First-principles data

Ca3MgPAsI2 (space group Pm) by hybrid DFT (HSE06) -> ΔE_f -1.42 eV atom⁻¹